Calculated properties

1. B11 AuTi (space group P4/nmm), Fe_{Ti}, on 1 of 16 sublattice sites: r2SCAN+rVV10 electronic DOS in a window of about ±0.4 eV centered on the Fermi energy 0.573 states/eV per atom, spin polarization P close to the Fermi level 6.92 %, net spin magnetisation per cell 3.64 μB, largest local magnetic moment (spin contribution) 3.215 μB
2. D019 Ir₃Mo, Y_{Ir}, on 1 of 18 sublattice sites: PBEsol ΔE_sub 1.81 eV
3. tetragonal Al₈Cu(100) surface (space group I4/mmm), 8.4 Å slab: HSE06 electronic DOS in a window of about ±0.2 eV centered on the Fermi energy 0.257 states/eV per atom
4. orthorhombic Ni₃Pt₃Fe₂ (space group Pmmm), neutral Va_{Ni} (site 3 of 3), 32-atom cell, chemical potentials of the pure elements: PBEsol formation energy E_f 1.56 eV
5. tetragonal ZrPdAs₂(100) surface (space group P4/nmm), 13.5 Å slab: HSE06 electronic DOS in a window of about ±0.2 eV centered on the Fermi energy 0.397 states/eV per atom
6. cubic GaMn₄Ta (space group F4̄3m), neutral Ga_{Mn}, periodic cell with 24 atoms: r2SCAN (remark: doubtful) average outward displacement of the defect's nearest neighbors 0.041 Å, maximum host-atom displacement Δr_max 0.056 Å
7. tetragonal ZnCo₃(110) surface (space group P4/mmm), 8.9 Å slab: SOGGA total magnetic moment per atom 1.16 μB per atom
8. monoclinic AgCoY₄(100) surface (space group C2/c), 8.1 Å slab: PBEsol (remark: doubtful: the cells may differ in a second way, such as a distortion that only some of them made, so their differences needn't come from the stated change) height difference between the highest and lowest nuclei in the film 6.387 Å
9. orthorhombic SnHgSr (space group Cmc2₁), neutral Va_{Sr}, periodic cell with 24 atoms: PBEsol average outward displacement of the defect's nearest neighbors -0.074 Å, maximum host-atom displacement Δr_max 0.183 Å
10. hexagonal Au₂U(101̄0) surface (space group P6/mmm), 4.1 Å slab: r2SCAN (remark: not the ground state; doubtful: it includes the strain energy of another functional's geometry) surface formation energy 1.28 J m⁻²
11. Ni2SnSb (space group P-6m2), (11-20) surface, 5.9 Å film: PBEsol+DMFT largest persistent d-electron local moment in the paramagnet 0.059 μB, maximum short-time (τ = 0) d-shell moment 0.969 μB, mass enhancement m*/m 1.207
12. orthorhombic dichromium boride(010) surface, 3.6 Å slab: r2SCAN E_vac − E_F 4.12 eV [experiment: Cr2B (Fddd): work function = 2.46 eV (extrapolated to 0 K from linear high-temperature dependence)]